We ran r2SCAN+rVV10 on the (100) surface of Pb3P2S8 [P213] (ending in S (out of 3 S) over S, Pb, 2 S (out of 3 S) and P) and found that its outer atoms move out from slab middle (S) is 0.16 Å.